Q: What does r2SCAN+DMFT at 600 K, paramagnetic give for Na$_4$RuO$_4$ (P-1) (double counting: following, bands: r2scan, kelvin: 600)?
A: The paramagnet's largest lasting local moment along one axis by DMFT is 1.59 μB and the largest instantaneous local moment along one axis by DMFT is 2.02 μB.

Task: estimate the r2SCAN+DMFT at 600 K with J = 0.9 eV, paramagnetic result for BaRu$_2$O$_6$ (P-31m) (j: 0.9, double counting: following, kelvin: 600).
Answer: paramagnet's largest lasting local moment along one axis by DMFT 2.39 μB and largest instantaneous local moment along one axis by DMFT 2.71 μB

Task: estimate the r2SCAN+DMFT at 600 K, paramagnetic result for Cu$_2$NiSiO$_5$ (C2/c) (double counting: following, bands: r2scan, kelvin: 600).
Answer: paramagnet's largest lasting local moment along one axis by DMFT 1.85 μB and largest instantaneous local moment along one axis by DMFT 1.89 μB

Q: What does PBEsol+DMFT at 600 K, paramagnetic give for Fe$_5$(PO$_4$)$_4$ (P-1) (double counting: following, bands: pbesol, kelvin: 600)?
A: The paramagnet's largest lasting local moment along one axis by DMFT is 4.79 μB and the largest instantaneous local moment along one axis by DMFT is 4.81 μB.

Task: estimate the PBEsol+DMFT at 600 K with U = 6 eV, paramagnetic result for K$_3$MgCo$_2$F$_9$ (P4/mmm) (u: 6.0, double counting: following, bands: pbesol, kelvin: 600).
Answer: paramagnet's largest lasting local moment along one axis by DMFT 2.91 μB and largest instantaneous local moment along one axis by DMFT 2.93 μB

Task: estimate the r2SCAN+DMFT at 600 K, paramagnetic result for CaRuO4 (P-1) (double counting: following, bands: r2scan, kelvin: 600).
Answer: paramagnet's largest lasting local moment along one axis by DMFT 1.30 μB and largest instantaneous local moment along one axis by DMFT 1.97 μB

Q: What does r2SCAN+DMFT at 600 K, paramagnetic give for delafossite CuCrO$_2$?
A: The paramagnet's largest lasting local moment along one axis by DMFT is 2.90 μB.

Task: estimate the r2SCAN+DMFT at 600 K, paramagnetic result for CaVO$_2$ (R-3m).
Answer: paramagnet's largest lasting local moment along one axis by DMFT 2.91 μB

Q: What does PBEsol+DMFT at 600 K, paramagnetic give for Fe$_2$O(SO$_4$)$_2$ (C2/m) (double counting: following, bands: pbesol, kelvin: 600)?
A: The paramagnet's largest lasting local moment along one axis by DMFT is 4.70 μB and the largest instantaneous local moment along one axis by DMFT is 4.73 μB.

Task: estimate the PBEsol+DMFT at 600 K with no U on the anions, paramagnetic result for Na$_2$Ti$_4$O$_9$ (C2/m) (double counting: following, bands: pbesol, kelvin: 600).
Answer: paramagnet's largest lasting local moment along one axis by DMFT 0.04 μB and largest instantaneous local moment along one axis by DMFT 1.31 μB